{"formula": "amorphous In-Ga-Zn oxide (In:Ga:Zn = 5:1:6)", "case": "In atom (bonded to 5 O; to 6 O without the defect; 2.58 Å from the defect) at an O vacancy (charge +2; the missing O was bonded to 2 In and 2 Zn; nearest metals Zn at 2.1 Å, In at 2.2 Å, In at 2.6 Å, Zn at 2.8 Å and Zn at 3.1 Å)", "xc": "r²SCAN", "remark": "such values missed their lab check, which had only other elements; a learned potential made the glass", "quadrupole coupling constant C_Q of ¹¹⁵In [MHz]": 232, "asymmetry parameter of the nuclear quadrupole interaction": 0.30}
{"formula": "amorphous In-Ga-Zn-O (In:Ga:Zn = 4:1:1)", "case": "In atom (neighbours O at 2.13, 2.16, 2.20, 2.25 and 2.28 Å; H at 1.78 Å; nearest metal In at 3.21 Å; 1.78 Å from the defect) at an O vacancy holding two H (charge 0; as two H on metals; the missing O was bonded to 3 In; nearest metals In at 2.1 Å, In at 2.2 Å, In at 2.2 Å, In at 3.0 Å and In at 3.4 Å)", "xc": "LAK on r2SCAN geometries", "remark": "such values missed their lab check, which had only other elements; a learned potential made the glass", "quadrupole coupling constant C_Q of ¹¹⁵In [MHz]": -279, "asymmetry parameter of the nuclear quadrupole interaction": 0.46}
{"formula": "amorphous In-Ga-O with In:Ga = 2:1", "case": "In atom (bonded to 6 O at 2.09 to 2.28 Å), melt-quench model no. 3, without defects", "xc": "r2SCAN with semicore states", "remark": "such values missed their lab check, which had only other elements; a learned potential made the glass", "quadrupole coupling constant C_Q of ¹¹⁵In [MHz]": 144}
{"formula": "In2O3 in the amorphous state", "case": "In atom (bonded to 5 O; to 6 O without the defect; 2.81 Å from the defect) at an O vacancy (charge 0; the missing O was bonded to 4 In; nearest metals In at 2.0 Å, In at 2.1 Å, In at 2.3 Å, In at 2.8 Å and In at 3.4 Å)", "xc": "HSE06 on r2SCAN geometries", "remark": "such values missed their lab check, which had only other elements; a learned potential made the glass; the structure isn't a minimum in HSE06; it may ionize in a larger cell; the sign means little, as η is near 1", "quadrupole coupling constant C_Q of ¹¹⁵In [MHz]": 55}
{"formula": "amorphous In-Zn oxide (In:Zn = 1:2)", "case": "In atom (bonded to 6 O; 3.36 Å from the defect) at an O vacancy holding one H (charge +1; as H on metal; the missing O was bonded to 2 In and 2 Zn; nearest metals Zn at 1.9 Å, In at 2.3 Å, Zn at 2.6 Å, In at 2.7 Å and Zn at 3.1 Å)", "xc": "HSE06 on r2SCAN geometries", "remark": "such values missed their lab check, which had only other elements; a learned potential made the glass", "quadrupole coupling constant C_Q of ¹¹⁵In [MHz]": 174}
{"formula": "amorphous In-Ga-Zn-O (In:Ga:Zn = 2:3:1)", "case": "In atom (with a share of the trapped electrons; neighbours O at 2.13, 2.13, 2.18 and 2.54 Å; nearest metal Ga at 2.62 Å; 1.84 Å from the defect) at an O vacancy holding one H (charge -1; as H on metal; the missing O was bonded to 1 In and 2 Ga; nearest metals Ga at 1.7 Å, In at 1.8 Å, Ga at 2.1 Å, Ga at 3.0 Å and Ga at 3.5 Å)", "xc": "HSE06 on r2SCAN geometries", "remark": "such values missed their lab check, which had only other elements; a learned potential made the glass; the structure isn't a minimum in HSE06; metals trap two of the electrons, and in HSE06 such forms are almost never as stable as charge +1; includes a lasting rearrangement of the glass", "quadrupole coupling constant C_Q of ¹¹⁵In [MHz]": -388, "asymmetry parameter of the nuclear quadrupole interaction": 0.33}
{"formula": "amorphous In-Zn-O with In:Zn = 1:5", "case": "In atom (bonded to 4 O; to 5 O without the defect; 2.40 Å from the defect) at an O vacancy holding one H (charge +1; as H on metal; the missing O was bonded to 2 In and 2 Zn; nearest metals Zn at 1.9 Å, In at 2.2 Å, In at 2.4 Å, Zn at 2.7 Å and Zn at 3.6 Å)", "xc": "LAK on r2SCAN geometries", "remark": "such values missed their lab check, which had only other elements; a learned potential made the glass", "quadrupole coupling constant C_Q of ¹¹⁵In [MHz]": -249}
{"formula": "amorphous In-Zn oxide (In:Zn = 1:1)", "case": "In atom (bonded to 6 O; 3.97 Å from the defect) at an O vacancy holding two H (charge 0; as two H on metals; the missing O was bonded to 3 In; nearest metals In at 1.9 Å, In at 2.3 Å, In at 2.4 Å, Zn at 3.2 Å and Zn at 3.3 Å)", "xc": "LAK on r2SCAN geometries", "remark": "such values missed their lab check, which had only other elements; a learned potential made the glass; includes a lasting rearrangement of the glass", "quadrupole coupling constant C_Q of ¹¹⁵In [MHz]": 108}
{"formula": "amorphous In-Zn-O with In:Zn = 5:1", "case": "In atom (neighbours O at 2.16, 2.16, 2.17, 2.20 and 2.22 Å; H at 1.85 Å; nearest metal Zn at 3.08 Å; 1.85 Å from the defect) at interstitial H (charge -1; as H on metal; nearest metals In at 1.9 Å, In at 1.9 Å, In at 3.1 Å, In at 3.3 Å and Zn at 3.4 Å)", "xc": "r²SCAN", "remark": "such values missed their lab check, which had only other elements; a learned potential made the glass; usually not the lowest form at this charge; the sign means little, as η is near 1", "quadrupole coupling constant C_Q of ¹¹⁵In [MHz]": -117, "asymmetry parameter of the nuclear quadrupole interaction": 0.94}
{"formula": "amorphous In-Ga-Zn oxide (In:Ga:Zn = 1:3:2)", "case": "In atom (bonded to 6 O at 2.05 to 2.45 Å), defect-free, quenched sample 8", "xc": "r2SCAN with semicore states", "remark": "such values missed their lab check, which had only other elements; a learned potential made the glass", "quadrupole coupling constant C_Q of ¹¹⁵In [MHz]": 269}
{"formula": "amorphous In-Ga-Zn-O (In:Ga:Zn = 3:1:1)", "case": "In atom (bonded to 6 O; 2.94 Å from the defect) at an O vacancy with one H 2.7 Å away (charge -1; as H on metal; the missing O was bonded to 2 In and 1 Ga; the metals nearest to the vacant site are In at 1.5 Å, Ga at 1.7 Å, In at 2.9 Å, Zn at 3.2 Å and In at 3.3 Å)", "xc": "LAK on r2SCAN geometries", "remark": "such values missed their lab check, which had only other elements; a learned potential made the glass; metals trap two of the electrons, and in HSE06 such forms are almost never as stable as charge +1; includes a lasting rearrangement of the glass", "quadrupole coupling constant C_Q of ¹¹⁵In [MHz]": 177}
{"formula": "amorphous In-Zn-O with In:Zn = 2:1", "case": "In atom (neighbours O at 2.07, 2.08, 2.09 and 2.13 Å; nearest metal Zn at 3.22 Å; 2.43 Å from the defect) at an O vacancy (charge +2; the missing O was bonded to 3 In; nearest metals In at 2.4 Å, In at 2.5 Å, Zn at 2.8 Å, In at 3.2 Å and In at 3.4 Å)", "xc": "HSE06 on r2SCAN geometries", "remark": "such values missed their lab check, which had only other elements; a learned potential made the glass; the sign means little, as η is near 1", "quadrupole coupling constant C_Q of ¹¹⁵In [MHz]": 145, "asymmetry parameter of the nuclear quadrupole interaction": 0.87}
{"formula": "amorphous In-Ga-O with In:Ga = 1:1", "case": "In atom (bonded to 5 O; 3.44 Å from the defect) at interstitial H (charge -1; as a hydroxyl; nearest metals Ga at 2.4 Å, In at 2.7 Å, In at 2.8 Å, Ga at 3.0 Å and Ga at 3.1 Å)", "xc": "HSE06 on r2SCAN geometries", "remark": "such values missed their lab check, which had only other elements; a learned potential made the glass; it may ionize in a larger cell; metals trap two of the electrons, and in HSE06 such forms are almost never as stable as charge +1", "quadrupole coupling constant C_Q of ¹¹⁵In [MHz]": 178}
{"formula": "amorphous In-Ga-O with In:Ga = 1:2", "case": "In atom (bonded to 6 O; 3.88 Å from the defect) at an O vacancy (charge 0; the missing O was bonded to 1 In and 2 Ga; nearest metals Ga at 1.6 Å, In at 1.7 Å, Ga at 1.9 Å, Ga at 3.0 Å and Ga at 3.4 Å)", "xc": "HSE06 on r2SCAN geometries", "remark": "such values missed their lab check, which had only other elements; a learned potential made the glass", "quadrupole coupling constant C_Q of ¹¹⁵In [MHz]": -267}
{"formula": "amorphous In-Ga-Zn-O (In:Ga:Zn = 1:2:1)", "case": "In atom (bonded to 4 O; to 5 O without the defect; 2.88 Å from the defect) at an O vacancy (charge +2; the missing O was bonded to 1 In, 1 Ga and 1 Zn; nearest metals Zn at 2.4 Å, Ga at 2.8 Å, In at 2.9 Å, Ga at 3.1 Å and Ga at 3.2 Å)", "xc": "r²SCAN", "remark": "such values missed their lab check, which had only other elements; a learned potential made the glass; the sign means little, as η is near 1", "quadrupole coupling constant C_Q of ¹¹⁵In [MHz]": -193, "asymmetry parameter of the nuclear quadrupole interaction": 0.92}
{"formula": "reduced-density amorphous InGaZnO4 (ρ = 4.75 g cm⁻³)", "case": "In atom (bonded to 5 O; 3.28 Å from the defect) at an O vacancy holding one H (charge -1; as H on metal; the missing O was bonded to 3 In; nearest metals In at 1.7 Å, In at 1.7 Å, In at 2.2 Å, Zn at 3.1 Å and Zn at 3.3 Å)", "xc": "r²SCAN", "remark": "such values missed their lab check, which had only other elements; a learned potential made the glass; it may ionize in a larger cell; metals trap two of the electrons, and in HSE06 such forms are almost never as stable as charge +1", "quadrupole coupling constant C_Q of ¹¹⁵In [MHz]": -181, "asymmetry parameter of the nuclear quadrupole interaction": 0.70}